## rhombohedral CdBe3SSe3 [R3m, No. 160], antimony at the sulfur position, 1 out of 4
PBEsol results
lattice parameter a: 7.598 Å
unit cell dimension c: 9.227 Å
average bond length at the dopant site (3 nearest neighbors): 2.409 Å
relative change in volume per atom: 2.521 %

## Sr2HfSnO6 [I4/m], Ga substituting for Sn, 1 in 4
PBE results
lattice parameter a: 5.760 Å
unit cell dimension c: 8.255 Å
average bond length at the dopant site (6 nearest neighbors): 2.037 Å
relative change in volume per atom: -0.877 %